| Crystal | Symmetry | System | Method | Remark | Result |
|---|---|---|---|---|---|
| tetragonal BaSr$_2$GaO$_4$F | I4/mcm, tetragonal | lead on the gallium site, on 1 of 4 sublattice sites | BEEF-vdW | - | net spin magnetic moment per cell 1.002 μ_B; largest atomic spin magnetic moment 0.160 μ_B |
| monoclinic ZnTiSiO$_5$ | Cc, monoclinic | aluminum on the zinc site, on 1 of 4 sublattice sites | DFT (PBEsol) | - | net spin magnetic moment per cell 1 μ_B; largest atomic spin magnetic moment 0.328 μ_B |
| cubic Fe-Co-Ni-Al compound FeCoNiAl | F-43m, cubic | neutral cobalt-on-aluminum antisite, supercell size: 32 atoms | r2SCAN meta-GGA | doubtful | net spin magnetic moment per cell 43.82 μ_B |
| rhombohedral Fe$_4$CoGe$_2$ (iron cobalt germanide) | R-3m, rhombohedral | neutral vacancy on the germanium sublattice, supercell size: 28 atoms | DFT (PBEsol) | doubtful | net spin magnetic moment per cell 33.98 μ_B |
| trigonal Na$_2$SO$_3$ | P-3, trigonal | nitrogen on the oxygen site, on 1 of 18 sublattice sites | DFT-LDA | - | net spin magnetic moment per cell 1 μ_B; largest atomic spin magnetic moment 0.368 μ_B |
| trigonal SnNb$_2$MoS$_8$ (tin niobium molybdenum sulfide) | P3m1, trigonal | antimony on the niobium site (site 2 of 2), on 1 of 6 sublattice sites | rVV10 | doubtful | net spin magnetic moment per cell 0.612 μ_B |
| monoclinic Al$_3$B$_5$N$_5$P$_3$ | Cm, monoclinic | neutral vacancy on the boron sublattice (site 1 of 5), supercell size: 32 atoms | rVV10 | doubtful: the cell, or its vacuum, may be too small for this result | net spin magnetic moment per cell 0.500 μ_B; largest atomic spin magnetic moment 0.102 μ_B |
| ilmenite-type CuVO$_3$ | R-3, rhombohedral | rhodium on the copper site, on 1 of 8 sublattice sites | DFT (PBEsol) | - | net spin magnetic moment per cell 1.998 μ_B; largest atomic spin magnetic moment 0.343 μ_B |
| V2NbMoTe8 | Pmm2 | neutral V vacancy (site 2 of 2), 24-atom cell | BEEF-vdW | doubtful | net spin magnetic moment per cell 1.792 μ_B |
| trigonal LiSrCuF$_6$ (lithium strontium copper fluoride) | P312, trigonal | neutral helium in an interstitial position, supercell size: 27 atoms | r2SCAN+rVV10 | - | net spin magnetic moment per cell 6 μ_B; largest atomic spin magnetic moment 1.242 μ_B |
| barium lanthanum ruthenium oxide (Ba2LaRuO6) | P-1 | Ge replacing O (site 2 of 3), 1/18 substitution | r2SCAN+D3(BJ) | not the ground state | net spin magnetic moment per cell 7 μ_B; largest atomic spin magnetic moment 1.552 μ_B |
| US2O9 | P-1 | N replacing O (site 2 of 9), 2.78% N-doped | r2SCAN meta-GGA | - | net spin magnetic moment per cell 1.001 μ_B; largest atomic spin magnetic moment 0.495 μ_B |